When an O atom (in C9H9O3Ru; bonded to C; one of 3 alike) of the adsorbed product of the step Ru(dmbd)(CO)3 → C9H9O3Ru* + H* (Ru(dmbd)(CO)3 dissociates at a C-H bond of one of the diene's methyls; dmbd = 2,3-dimethylbutadiene) on Ru(0001) (clean surface) (areal coverage of 0.99 per square nanometer) is calculated with RPBE ΔSCF on r2SCAN+rVV10 geometries (remark: its lab check passed, but had no case like this; the product may have lower forms; a charge-transfer final state, so the main line may lie higher), the core-level O 1s binding energy (from the Fermi level, calibrated to one measured line) is 533.26 eV.
We ran scalar-relativistic r2SCAN on the helium–tungsten neutral-atom pair in isolation (lowest state identified, negative values mean the tungsten end is negative) and found that its dipole moment (0.8 Å apart) is 1.19 D, its dipole moment (0.9 Å apart) is 1.02 D, its dipole moment (1 Å apart) is 0.87 D, its dipole moment (1.1 Å apart) is 0.41 D, its dipole moment (1.2 Å apart) is -0.04 D and its dipole moment (1.3 Å apart) is -0.49 D.
We ran r2SCAN+rVV10 on a t-ZrO2 (110) slab in vacuum (P42/nmc, 6 cation layers) (indexed in a 3.6 × 3.6 × 5.2 Å basis, double-sided H2O adsorption, 3 per side per 26 Å² cell) (remark: not checked against measurements) and found that its mean bond length in cation layer 1 (counted from the surface, mean of both faces) is 2.201 Å, its mean bond length in cation layer 2 (counted from the surface, mean of both faces) is 2.137 Å and its mean bond length in cation layer 3 (counted from the surface, mean of both faces) is 2.161 Å.
When MoO2Cl2* dissociation into MoO2Cl* and Cl* on the Si-terminated (112) surface of tetragonal MoSi2 with 7.3 preadsorbed O atoms per nm² (A = 1.24 nm²) is calculated with harmonic transition-state theory on r2SCAN+rVV10//rev-vdW-DF2 (remark: the same calculation in rev-vdW-DF2 missed its lab check on clean surfaces' barriers; the layer has a lower arrangement that the search missed; the surface itself rearranges; may include a further rebuilding of the surface; may be too fast, as any rise to the separated fragments isn't counted), the log10 of the reaction probability per collision from the gas (300 °C, if the layer doesn't block it) is 0.0.